r2SCAN+rVV10 run on Pca2_1 ZrO₂ (001) slab in vacuum (6 cation layers), polar axis c, 1×2 cell, with 2 × (OH⁻ added on the positive face and H⁺ added on the negative face), doped with 1 Ta for Zr and 1 N for O per 53 Å² cell, dopants in the outermost cation layer at the polarization's positive face (remark: not checked against measurements; includes a lasting rearrangement of the host) finished: layer-resolved mean bond-vector change on doping, cation layer 1 from the positive polar surface = 0.35 angstrom, layer-resolved mean bond-vector change on doping, cation layer 2 from the positive polar surface = 0.17 angstrom, layer-resolved mean bond-vector change on doping, cation layer 3 from the positive polar surface = 0.09 angstrom, layer-resolved mean bond-vector change on doping, cation layer 4 from the positive polar surface = 0.03 angstrom, layer-resolved mean bond-vector change on doping, cation layer 5 from the positive polar surface = 0.01 angstrom, layer-resolved mean bond-vector change on doping, cation layer 6 from the positive polar surface = 0.00 angstrom
r2SCAN+rVV10 run on slab model of the monoclinic HfO₂ (-111) surface (P21/c, free-standing, 6 cation layers), bare, doped with 2 Dy for Hf and 1 O vacancy per 44 Å² cell, dopants in the middle layers (remark: not checked against measurements) finished: dopant-induced mean bond-vector change of cation layer 1 (counted from each surface and averaged over both faces) = 0.09 angstrom, dopant-induced mean bond-vector change of cation layer 2 (counted from each surface and averaged over both faces) = 0.12 angstrom, dopant-induced mean bond-vector change of cation layer 3 (counted from each surface and averaged over both faces) = 0.27 angstrom
r2SCAN+rVV10 run on a free-standing (100) film of 6 cation layers cut from polar orthorhombic (Pca21) ZrO2, polar axis c, 1×2 cell, bare, doped with 2 Nd for Zr and 1 O vacancy per 51 Å² cell, dopants in the outermost cation layer (remark: not checked against measurements; the doped film is only metastable) finished: mean change on doping in the bond vectors of cation layer 1, counted from the face near the dopants = 0.97 angstrom, mean change on doping in the bond vectors of cation layer 2, counted from the face near the dopants = 0.40 angstrom, mean change on doping in the bond vectors of cation layer 3, counted from the face near the dopants = 0.16 angstrom, mean change on doping in the bond vectors of cation layer 4, counted from the face near the dopants = 0.06 angstrom, mean change on doping in the bond vectors of cation layer 5, counted from the face near the dopants = 0.04 angstrom, mean change on doping in the bond vectors of cation layer 6, counted from the face near the dopants = 0.03 angstrom
r2SCAN+rVV10 run on Pca2_1 HfO₂ (111) slab in vacuum (6 cation layers), polar axis c, with 1 × (OH⁻ added on the positive face and H⁺ added on the negative face), doped with 2 Y for Hf and 1 O vacancy per 45 Å² cell, dopants in the outermost cation layer at the polarization's negative face (remark: not checked against measurements; includes a lasting rearrangement of the host) finished: layer-resolved mean bond-vector change on doping, cation layer 1 from the positive polar surface = 0.00 angstrom, layer-resolved mean bond-vector change on doping, cation layer 2 from the positive polar surface = 0.00 angstrom, layer-resolved mean bond-vector change on doping, cation layer 3 from the positive polar surface = 0.01 angstrom, layer-resolved mean bond-vector change on doping, cation layer 4 from the positive polar surface = 0.02 angstrom, layer-resolved mean bond-vector change on doping, cation layer 5 from the positive polar surface = 0.11 angstrom, layer-resolved mean bond-vector change on doping, cation layer 6 from the positive polar surface = 0.65 angstrom